Computed values

We ran LDA on a substitutional carbon impurity at the nitrogen site (site 2 of 6) in Al5InN6 (P3m1) (16.7% C-doped) (remark: doubtful) and found that its calculated widest gap in the density of states around E_F is 0.950 eV.
When Ta3V3O13 (Cm) is calculated with HSE06, the calculated widest gap in the density of states around E_F is 1.955 eV, the calculated HOMO-LUMO gap is 1.955 eV and the largest atomic spin magnetic moment is 1.599 μ_B.
When a substitutional manganese impurity at the cobalt site in CoSr2TeO6 (P21/c) (1 out of 4) is calculated with HSE06, the calculated widest gap in the density of states around E_F is 2.350 eV, the calculated HOMO-LUMO gap is 2.350 eV, the total magnetic moment per cell is 14 μ_B and the largest atomic spin magnetic moment is 4.353 μ_B.
When a substitutional tellurium impurity at the sulfur site in Bi2SO6 (C2/c) (1 out of 4) is calculated with TASK, the calculated widest gap in the density of states around E_F is 3.039 eV and the calculated HOMO-LUMO gap is 3.039 eV.